LAK on r2SCAN geometries predicts that an O atom (bonded to 3 In and 1 Ga; 2.79 Å from the defect) at an O vacancy (charge 0; the missing O was bonded to 2 In and 1 Ga; nearest metals In at 1.4 Å, In at 2.3 Å, Ga at 2.4 Å, In at 3.1 Å and Zn at 3.2 Å) in amorphous InGaZnO4 (cooled at 3 K/ps) (remark: such values missed their lab check; a learned potential made the glass) has an electric quadrupole coupling constant C_Q of the O-17 nucleus of 3.89 MHz.
HSE06 on r2SCAN geometries gives an O atom (bonded to 2 Ga and 1 Zn; 3.94 Å from the defect) at interstitial H (charge -1; as H on metal; nearest metals Ga at 1.6 Å, Zn at 1.9 Å, Ga at 3.0 Å, Ga at 3.2 Å and Ga at 3.2 Å) in a-GaZnO (Ga:Zn = 5:1) (remark: such values missed their lab check; a learned potential made the glass; usually not the lowest form at this charge) an electric quadrupole coupling constant C_Q of the O-17 nucleus of -3.01 MHz.
LAK on r2SCAN geometries predicts that an O atom (bonded to 2 In and 2 Ga; 2.92 Å from the defect) at interstitial H (charge +1; as a hydroxyl; nearest metals Ga at 2.4 Å, Ga at 2.4 Å, Ga at 2.4 Å, In at 2.8 Å and In at 2.9 Å) in a-InGaO (In:Ga = 2:1) (remark: such values missed their lab check; a learned potential made the glass) has an electric quadrupole coupling constant C_Q of the O-17 nucleus of 1.70 MHz.
LAK on r2SCAN geometries predicts that an O atom (bonded to 2 In and 1 Ga; 2.75 Å from the defect) at an O vacancy with one H 2.4 Å away (charge -1; as H on metal; the missing O was bonded to 1 In, 1 Ga and 2 Zn; the metals nearest to the vacant site are In at 1.7 Å, In at 1.9 Å, Ga at 2.5 Å, In at 2.5 Å and In at 3.4 Å) in amorphous phase of In-Ga-Zn-O with 3:2:1 cation stoichiometry (remark: such values missed their lab check; a learned potential made the glass; it may ionize in a larger cell; metals trap two of the electrons, and in HSE06 such forms are almost never as stable as charge +1) has an electric quadrupole coupling constant C_Q of the O-17 nucleus of 3.61 MHz.
DFT-r2SCAN gives an O atom (neighbours Ga at 1.81 Å (which has 4 O), In at 2.08 Å (5 O), In at 2.15 Å (6 O); 2.93 Å from the defect) at an O vacancy holding one H (charge -1; as H on metal; the missing O was bonded to 1 In, 2 Ga and 1 Zn; nearest metals Zn at 2.1 Å, In at 2.2 Å, Ga at 2.2 Å, Ga at 2.8 Å and Zn at 3.1 Å) in amorphous phase of In-Ga-Zn-O with 1:4:1 cation stoichiometry (remark: such values missed their lab check; a learned potential made the glass; it may ionize in a larger cell; metals trap two of the electrons, and in HSE06 such forms are almost never as stable as charge +1) an electric quadrupole coupling constant C_Q of the O-17 nucleus of 3.14 MHz and an EFG asymmetry parameter η of 0.69.
LAK on r2SCAN geometries gives an O atom (bonded to 1 In, 1 Ga and 1 Zn; 3.61 Å from the defect) at interstitial H (charge -1; as H on metal; nearest metals Ga at 1.6 Å, In at 1.9 Å, Ga at 2.9 Å, In at 3.3 Å and Ga at 3.4 Å) in amorphous phase of In-Ga-Zn-O with 2:3:1 cation stoichiometry (remark: such values missed their lab check; a learned potential made the glass; usually not the lowest form at this charge; includes a lasting rearrangement of the glass) an electric quadrupole coupling constant C_Q of the O-17 nucleus of 5.54 MHz.
DFT-r2SCAN gives an O atom (bonded to 1 In, 1 Ga and 2 Zn; to 1 In, 1 Ga and 1 Zn without the defect; 2.88 Å from the defect) at an O vacancy with one H 3.3 Å away (charge -1; as H on metal; the missing O was bonded to 2 Ga and 1 Zn; the metals nearest to the vacant site are In at 1.5 Å, Ga at 1.8 Å, Zn at 2.1 Å, In at 3.2 Å and Ga at 3.3 Å) in amorphous phase of In-Ga-Zn-O with 1:2:1 cation stoichiometry (remark: such values missed their lab check; a learned potential made the glass; metals trap two of the electrons, and in HSE06 such forms are almost never as stable as charge +1) an electric quadrupole coupling constant C_Q of the O-17 nucleus of -2.49 MHz and an EFG asymmetry parameter η of 0.75.
LAK on r2SCAN geometries gives an O atom (bonded to 4 Zn; 3.28 Å from the defect) at an O vacancy holding two H (charge +2; as one H on metal and a hydroxyl; the missing O was bonded to 1 In and 3 Zn; nearest metals In at 1.9 Å, Zn at 2.2 Å, Zn at 2.2 Å, Zn at 2.3 Å and In at 3.3 Å) in a-InZnO (In:Zn = 1:3) (remark: such values missed their lab check; a learned potential made the glass) an electric quadrupole coupling constant C_Q of the O-17 nucleus of 1.23 MHz.
LAK on r2SCAN geometries predicts that an O atom (bonded to 2 In, 1 Ga and 1 Zn at 2.00 to 2.43 Å) in amorphous phase of In-Ga-Zn-O with 2:1:2 cation stoichiometry (defect-free, quenched sample 6) (remark: such values missed their lab check; a learned potential made the glass) has an electric quadrupole coupling constant C_Q of the O-17 nucleus of -3.40 MHz.
LAK on r2SCAN geometries gives an O atom (bonded to 1 In and 2 Ga; to 3 Ga without the defect; 1.69 Å from the defect) at an O vacancy with one H 4.3 Å away (charge +1; as H on metal; the missing O was bonded to 1 In and 2 Ga; the metals nearest to the vacant site are Ga at 1.9 Å, In at 2.0 Å, Ga at 2.3 Å, In at 2.9 Å and Ga at 3.5 Å) in a-InGaO (In:Ga = 1:2) (remark: such values missed their lab check; a learned potential made the glass) an electric quadrupole coupling constant C_Q of the O-17 nucleus of 5.66 MHz.